DFT results

compound & space group & theory & result & experiment \\
\hline
LaLuAsBi & R3m & DFT (r2SCAN) & density 8.401 g/cm³; mean distance to the nearest neighbour 3.014 Å; lattice constant a 4.358 Å; lattice constant c 21.55 Å; mean distance from the As site to its 6 nearest neighbours 3.008 Å & - \\
cinnabar-type HgSe & P3221 & r2SCAN+D3(BJ) & density 8.782 g/cm³; mean distance to the nearest neighbour 2.527 Å; lattice constant a 4.319 Å; lattice constant c 9.814 Å; mean distance from the Se site to its 2 nearest neighbours 2.527 Å & HgSe (sphalerite, F-43m): density = 8.25 g/cm³ \\
Zr3C2N & Immm & DFT (r2SCAN) & density 6.766 g/cm³; mean distance to the nearest neighbour 2.329 Å; lattice constant a 3.306 Å; lattice constant b 4.665 Å; lattice constant c 9.921 Å; mean distance from the Zr site to its 6 nearest neighbours 2.336 Å & - \\
Au2PbSb & P4/mmm & DFT (r2SCAN) & density 12.33 g/cm³; mean distance to the nearest neighbour 2.894 Å; lattice constant a 4.102 Å; lattice constant c 5.788 Å; mean distance from the Pb site to its 6 nearest neighbours 2.898 Å & - \\